Calculated properties

At the LAK on r2SCAN geometries level, an O atom (bonded to 2 Ga and 1 Zn at 1.83 to 1.91 Å) in amorphous Ga-Zn oxide (Ga:Zn = 2:1) (defect-free, quenched sample 3) (remark: such values missed their lab check; a learned potential made the glass) shows a quadrupole coupling C_Q of ¹⁷O of 6.38 MHz.
According to LAK on r2SCAN geometries, an O atom (bonded to 3 In; 3.01 Å from the defect) at an O vacancy with one H 2.6 Å away (charge -1; as H on metal; the missing O was bonded to 3 In and 1 Ga; the metals nearest to the vacant site are In at 1.7 Å, Ga at 2.2 Å, In at 2.2 Å, Ga at 2.5 Å and Ga at 3.5 Å) in amorphous In-Ga oxide (In:Ga = 2:1) (remark: such values missed their lab check; a learned potential made the glass; metals trap two of the electrons, and in HSE06 such forms are almost never as stable as charge +1) has a quadrupole coupling C_Q of ¹⁷O of 3.29 MHz.
According to LAK on r2SCAN geometries, an O atom (bonded to 2 Ga and 1 Zn; 1.95 Å from the defect) at an O vacancy holding two H (charge +2; as one H on metal and a hydroxyl; the missing O was bonded to 2 Ga and 1 Zn; nearest metals Ga at 1.8 Å, Ga at 1.9 Å, Zn at 2.6 Å, Zn at 3.2 Å and Ga at 3.4 Å) in amorphous In-Ga-Zn oxide (In:Ga:Zn = 1:3:6) (remark: such values missed their lab check; a learned potential made the glass) has a quadrupole coupling C_Q of ¹⁷O of 3.26 MHz.
At the r2SCAN meta-GGA level, an O atom (bonded to 4 In; 3.61 Å from the defect) at an O vacancy (charge 0; the missing O was bonded to 3 In and 1 Ga; nearest metals In at 1.7 Å, In at 2.0 Å, Ga at 2.4 Å, In at 2.7 Å and In at 3.6 Å) in amorphous InGaO_x (In/Ga = 3/1) (remark: such values missed their lab check; a learned potential made the glass) shows a quadrupole coupling C_Q of ¹⁷O of 1.09 MHz and a field-gradient asymmetry η of 0.35.
At the LAK on r2SCAN geometries level, an O atom (bonded to 2 In and 1 Ga at 1.83 to 2.10 Å) in amorphous oxide with a metal composition of In:Ga:Zn = 2:3:1 (defect-free, quenched sample 4) (remark: such values missed their lab check; a learned potential made the glass) shows a quadrupole coupling C_Q of ¹⁷O of 5.23 MHz.
At the LAK on r2SCAN geometries level, an O atom (bonded to 1 In and 2 Ga at 1.86 to 2.12 Å) in amorphous In-Ga-Zn oxide (In:Ga:Zn = 1:4:1) (defect-free, quenched sample 8) (remark: such values missed their lab check; a learned potential made the glass) shows a quadrupole coupling C_Q of ¹⁷O of 5.95 MHz.
At the LAK on r2SCAN geometries level, an O atom (bonded to 3 Ga at 1.85 to 2.01 Å) in amorphous GaZnO_x (Ga/Zn = 5/1) (defect-free, quenched sample 8) (remark: such values missed their lab check; a learned potential made the glass) shows a quadrupole coupling C_Q of ¹⁷O of 5.21 MHz.
According to HSE06 on r2SCAN geometries, an O atom (bonded to 1 In, 1 Ga and 2 Zn; 2.83 Å from the defect) at interstitial H (charge -1; as H on metal; nearest metals Zn at 1.7 Å, Zn at 1.8 Å, Ga at 3.1 Å, Zn at 3.1 Å and Ga at 3.2 Å) in amorphous oxide with a metal composition of In:Ga:Zn = 3:2:1 (remark: such values missed their lab check; a learned potential made the glass; usually not the lowest form at this charge) has a quadrupole coupling C_Q of ¹⁷O of -4.55 MHz.
At the LAK on r2SCAN geometries level, an O atom (bonded to 2 In and 1 Ga; 3.66 Å from the defect) at interstitial H (charge +1; as a hydroxyl; nearest metals Ga at 2.3 Å, Ga at 2.5 Å, In at 2.5 Å, Ga at 2.6 Å and Ga at 3.0 Å) in amorphous InGaO_x (In/Ga = 1/5) (remark: such values missed their lab check; a learned potential made the glass) shows a quadrupole coupling C_Q of ¹⁷O of 4.74 MHz.